Computed values

Compound & Space group & Case & Functional & Volume [Å³ per atom] \\
\hline
cubic perovskite TlNiF$_{3}$ & Pm$\bar{3}$m, No. 221 & (110) biaxial strain, ε = -2% & DFT (r2SCAN) & 13.3 \\